## WC-type vanadium(III) nitride, (11-20) surface, 6.8 Å film
PBEsol results
density of states within about 0.2 eV of the Fermi energy: 0.666 states/eV per atom

## trigonal SSeTi (P3m1), two-dimensional crystal, 3 layers
PBEsol results
density of states within about 0.2 eV of the Fermi energy: 0.245 states/eV per atom

## monoclinic SSe3SnTi (Pm)
PBE+D3(BJ) results
density of states within about 0.2 eV of the Fermi energy: 0.266 states/eV per atom

## TaSe2 (P63/mmc), sheet, 4 layers
rVV10 results
density of states within about 0.2 eV of the Fermi energy: 0.815 states/eV per atom